compound  space group  functional  remark  ΔHf [eV per atom]  observed
rhombohedral Br6 Ca1 K1 Na1 Sr1  R3  MACE-MPA-0 (machine-learned potential)  -  -2.07  -
tetragonal intermetallic Ag6CdGa  P4/mmm  HSE  -  -0.04  -
orthorhombic intermetallic La3Li2Sn2  Immm  r²SCAN  -  -0.60  -
ZnPbHg6Te8  Pm  r²SCAN  doubtful: it includes the strain energy of another functional's geometry  -0.24  -
Pb2HgZnS4  R3m  HSE  -  -0.42  -
orthorhombic hafnium molybdenum cobalt silicide HfMoCo2Si4  Pmmm  rMS-RPBEl  doubtful: it includes the strain energy of another functional's geometry  -0.28  -
hexagonal tantalum tungsten selenide TaW3Se8  P-6m2  HSE06+D3(BJ)  doubtful: it includes the strain energy of another functional's geometry  -0.68  -
orthorhombic Ge1 La2 O7 Ti1  Cmc21  r²SCAN  -  -3.24  -
tetragonal intermetallic Sc2Ni9Ga  P4/mmm  PET-OMat-S (machine-learned potential)  -  -0.36  -
VTaMoIr  F-43m  SCAN  doubtful: it includes the strain energy of another functional's geometry  -0.46  -
tetragonal intermetallic Ta2CrOs  P4/mmm  RPA@r²SCAN  -  -0.30  -
Rb2PbI4  C2/m  r²SCAN  -  -1.45  -
ScLaSe3  P21/m  SevenNet-l3i5 (machine-learned potential)  -  -1.82  -
tetragonal lanthanum tantalum germanide LaTa2Ge2  I4/mmm  LDA  doubtful: it includes the strain energy of another functional's geometry  -0.54  -
monoclinic copper indium telluride CuInTe2  Pm  LDA  doubtful: it includes the strain energy of another functional's geometry  -0.06  CuInTe2 (I-42d): formation enthalpy = -107.1 kJ/mol
triclinic intermetallic Ag5Al2  P-1  PET-OMat-S (machine-learned potential)  -  -0.07  -
tetragonal Mn3 Si1 Te4  I-42m  r²SCAN  not the ground state; doubtful: it includes the strain energy of another functional's geometry  -0.19  -
TiMo2Cu  P4mm  PET-MAD-S 1.6 (machine-learned potential)  -  -0.01  -
rhombohedral Nb1 S3 Se3 Ti1 Zr1  R3  HSE06+D3(BJ)  doubtful: it includes the strain energy of another functional's geometry  -1.34  -
trigonal intermetallic Ru7RhNi2  P3m1  HSE  doubtful: it includes the strain energy of another functional's geometry  0.13  -
orthorhombic Ag2 Hg1 S2 Si1 Te2  Aem2  WC  doubtful: it includes the strain energy of another functional's geometry  -0.17  -
Mg2Cd2SeTe3  Amm2  BLYP  doubtful: it includes the strain energy of another functional's geometry  -0.84  -
Mn2Fe3Co2  Cm  PET-OMat-S (machine-learned potential)  -  0.06  -
rhombohedral beryllium lead sulfide BePb3S4  R-3m  GGA-PBEsol  -  -0.42  -
triclinic cadmium gold fluoride CdAuF5  P-1  SevenNet-0 (machine-learned potential)  -  -1.50  -
Ni2AgRu4  Imm2  LDA  doubtful: it includes the strain energy of another functional's geometry  0.22  -
orthorhombic magnesium cadmium zinc telluride MgCd2Zn3Te6  Pmm2  SCAN  doubtful: it includes the strain energy of another functional's geometry  -0.55  -
trigonal Pt3 S4 Se4 Sn1  P3m1  LDA  doubtful: it includes the strain energy of another functional's geometry  -0.45  -
tetragonal intermetallic Fe7Pd9  I4/mmm  HSE  not the ground state  -0.40  -
monoclinic intermetallic Ta4W3Ru  C2/m  MACE-MPA-0 (machine-learned potential)  -  -0.20  -
cubic cobalt germanide Co7Ge  Fm-3m  GGA-PBEsol  -  -0.01  -
monoclinic La2 N4 Nb1 O2 Ta1  Pm  LAK  doubtful: it includes the strain energy of another functional's geometry  -2.16  -